Simulation summary

transition state of the gas-phase ligand exchange Rh(Me-amd)(CO)2 + GeH4 → RhH(CO)2 + GeH3N(C(CH3)(NCH3))(CH3), singlet path; Me-amd: N,N'-dimethylacetamidinate by ωB97X-D3(BJ) → abs(ν_imag) 37 cm-1, rhodium–germanium interatomic distance for the additional bond joining the reactants 2.80 Å, Mayer bond order (MBO) of the additional Rh–Ge bond linking the reactants 0.26, sum of Hirshfeld charges on the atoms of the first reactant -0.03 e
IrF6 + CH3SH → Ir(CH3S)F5 + HF TS (protolysis, gas phase), quartet path, step 2 of 2 by ωB97X-D3(BJ) → abs(ν_imag) 131 cm-1, sum of Hirshfeld charges on the atoms of the first reactant -0.29 e, summed atomic spin populations Σρ_spin of the reactant 1 fragment 1.95
activated complex through which Pt(CH2CHCH2)2 and Si2H6 exchange ligands in the gas phase to form PtH(CH2CHCH2) and CH2CHCH2SiH2SiH3, singlet PES, step 1/2 by ωB97X-D3(BJ) → abs(ν_imag) 86 cm-1, platinum–silicon interatomic distance for the additional bond joining the reactants 2.89 Å, Mayer bond order (MBO) of the additional Pt–Si bond linking the reactants 0.19, sum of Hirshfeld charges on the atoms of the first reactant 0.08 e
PtCl2(CO)2 + H2O2 → Pt(OOH)Cl(CO)2 + HCl TS (protolysis, gas phase), singlet PES by ωB97X-D3(BJ) → abs(ν_imag) 115 cm-1, chlorine–hydrogen interatomic distance for the additional bond joining the reactants 2.09 Å, Mayer bond order (MBO) of the additional Cl–H bond linking the reactants 0.19, sum of Hirshfeld charges on the atoms of the first reactant -0.04 e
SiH2I2 + SiHCl3 → SiHI2SiCl3 + H2 silylation transition state in the gas phase, singlet PES by ωB97X-D3(BJ) → abs(ν_imag) 1221 cm-1, silicon–hydrogen interatomic distance for the additional bond joining the reactants 1.62 Å, Mayer bond order (MBO) of the additional Si–H bond linking the reactants 0.34, sum of Hirshfeld charges on the atoms of the first reactant 0.09 e
GaN model cluster GaCl2(H2O)-NH2 at the second transition state of its gallium–nitrogen bond scission by HBr in aqueous medium, 3 further explicit waters, etchant at 1 mol/L, its parts already together, a path on which the metal first binds the new group; at this point: Ga-N breaks and H transfer by B3LYP-D4/C-PCM → magnitude of the unstable-mode frequency 187 cm-1
Ta(NH2)Cl4 + NH3 → Ta(NH2)2Cl3 + HCl TS (protolysis, gas phase), singlet PES by ωB97X-D3(BJ) → abs(ν_imag) 72 cm-1, sum of Hirshfeld charges on the atoms of the first reactant 0.00 e
activated complex through which RuHF4 and BH3 exchange ligands in the gas phase to form RuH2F3 and BH2F, quartet path, step 2 of 2 by ωB97X-V → abs(ν_imag) 146 cm-1, sum of Hirshfeld charges on the atoms of the first reactant -0.15 e, summed atomic spin populations Σρ_spin of the reactant 1 fragment 2.74
the transition state in the aqueous cleavage of the Ti-O bond of TiF3-OTi(OH)3 (a cluster model of TiO2) by acid hydrolysis with H3O⁺, 3 further explicit waters, etchant at 1 mol/L, hydrolysis; at this point: Ti-O breaks by B3LYP-D4/C-PCM → magnitude of the unstable-mode frequency 93 cm-1
TS for gas-phase activation of CH3OH by IrH(PF3)3 via oxidative addition to form IrH2(CH3O)(PF3)3, singlet PES by ωB97X-D3(BJ) → abs(ν_imag) 1387 cm-1, sum of Hirshfeld charges on the atoms of the first reactant 0.10 e
the transition state of the gas-phase protolysis TiCpCl2F + HF → TiCpClF2 + HCl, singlet path by ωB97X-D3(BJ) → abs(ν_imag) 418 cm-1, sum of Hirshfeld charges on the atoms of the first reactant 0.07 e
transition state of the gas-phase oxidative addition Ir(C2H4)(acac) + CH4 → IrH(C2H4)(acac)(CH3), singlet path, step 2 of 2; acac: acetylacetonate by ωB97X-D3(BJ) → abs(ν_imag) 556 cm-1, sum of Hirshfeld charges on the atoms of the first reactant -0.05 e